| Compound | Space group | System | Functional | Remark | Result |
|---|---|---|---|---|---|
| V_N defect in the interface region of SiO<sub>2</sub> on GaN(1-100) | - | depth 1.7 Å in GaN from interface 1, 4 Ga nearest neighbours | DFT (r2SCAN) | one site in one model; the defect moves or rebonds away from this site; its rebonding leaves an atom further out short of a bond; the same calculation in HSE06 missed its lab check | U_eff (q = +1) 3.58 eV |
| zinc-blende gallium arsenide | No. 216 | O<sub>As</sub>–Sn<sub>Ga</sub> center, charge 0, C3v symmetry, local vibrational mode: the only one, 2-fold degenerate | DFT (r2SCAN) | - | fraction of the mode's kinetic energy localized on the defect's O atom 0.91; maximum kinetic energy distribution (KED) fraction among the 3 gallium atoms 2.00 Å from the defect's oxygen 0.03; 2nd largest fractional contribution to the mode kinetic energy among the 3 Ga neighbours 2.00 Å away from the O of the defect 0.03; kinetic energy fraction of the mode localised on the 3rd largest contributor of the 3 Ga neighbours at 2.00 Å from the defect O 0.03 |
| Al | Fm-3m | Cu-F pair (Cu on Al's site and F off-centre on a vacant Al site), 108-site supercell | RPBE on rescaled r²SCAN geometries | not checked against measurements; may include binding to the vacancy beside F; may not be converged with the k-mesh; only an order of magnitude, with no vibrational entropy | log₁₀ K<sub>pair</sub> at 100 °C (dilute-limit equilibrium ratio of pair concentration to the product of isolated-solute concentrations, all per host atom) 1.9; log₁₀ K<sub>pair</sub> at 400 °C (dilute-limit equilibrium ratio of pair concentration to the product of isolated-solute concentrations, all per host atom) 1.6 |
| amorphous oxide with a metal composition of In:Ga:Zn = 3:1:1 | - | Zn atom (neighbours O at 1.94, 1.95 and 1.99 Å; H at 1.70 Å; nearest metal In at 3.04 Å; 1.7 Å from the defect) at an O vacancy holding one H (charge -1; as H on metal; the missing O was bonded to 2 In and 2 Zn; nearest metals Zn at 1.8 Å, Zn at 1.9 Å, In at 2.1 Å, In at 2.6 Å and Zn at 3.7 Å) | HSE06 on r²SCAN geometries | such values missed their lab check; a learned potential made the glass; it may ionize in a larger cell; metals trap two of the electrons, and in HSE06 such forms are almost never as stable as charge +1 | ⁶⁷Zn quadrupole coupling C_Q (eQV_zz/h) 6.0 MHz; electric field gradient asymmetry parameter 0.66 |